First-principles data

* alpha-Al2O3 [R-3c], Si on Al's site next to interstitial O, charge 0, spin 1/2, about C1 symmetry, nucleus: Al with 6 O at 1.83 to 2.06 Å, 2.31 Å from the atom with the most spin: DFT-HSE06 (remark: this charge is never the stable one) ²⁷Al nuclear quadrupole coupling constant (NQCC) 4.61 MHz, EFG asymmetry (V<sub>xx</sub> − V<sub>yy</sub>)/V<sub>zz</sub> 0.51, spin-up minus spin-down electron count in the atom's Voronoi cell -0.008 electrons, integrated s spin density inside the atomic PAW sphere -0.002 electrons, spin-up minus spin-down p occupation in the atom's PAW sphere -0.004 electrons, atomic d spin population ρ<sub>d</sub> (PAW sphere) -0.001 electrons
* glassy In<sub>2</sub>O<sub>3</sub>, In atom (bonded to 6 O; 3.77 Å from the defect) at interstitial H (charge +1; as a hydroxyl; nearest metals In at 2.5 Å, In at 2.6 Å, In at 2.7 Å, In at 2.8 Å and In at 3.0 Å): DFT-r2SCAN (remark: such values missed their lab check, which had only other elements; a learned potential made the glass) ¹¹⁵In quadrupolar coupling constant C_Q 138 MHz, electric-field-gradient (EFG) asymmetry η 0.84